CsAgCdF6 in Imma / r²SCAN / electron effective mass along c 1.1 m_0 / effective electron mass in the a direction 1.5 m_0 / electron effective mass along b 7.8 m_0
YNpGe2O8 in I-4m2 / r²SCAN / ab-plane effective electron mass 2.6 m_0 / electron effective mass along c 7.6 m_0
K4O(NO2)2 in Ccce / r²SCAN / electron effective mass along c 21 m_0 / effective electron mass in the a direction 22 m_0 / electron effective mass along b 25 m_0
CsKTl₂Br₄ in P2/m, No. 10 / r2SCAN+rVV10 / electron m* at 4° relative to the c axis 0.40 m_0 / electron effective mass along b 0.42 m_0 / electron effective mass at 4° from the normal to the bc plane 0.72 m_0